Simulation summary

- La2 Ni2 Rh1 (space group Immm): GGA-PBEsol lowest optical phonon at the zone centre (negative if imaginary) 83.09 cm⁻¹, electron-phonon coupling constant λ 0.897, electrons' mean free path at 300 K 2.262 nm
- ordered LiTa0.75Nb0.25O3 (space group Im-3m): GGA-PBEsol lowest optical phonon at the zone centre (negative if imaginary) -224.5 cm⁻¹, mean electronic relative permittivity 5.449, long-wavelength refractive index (mean over directions) 2.334, birefringence (extraordinary less ordinary index) 0.000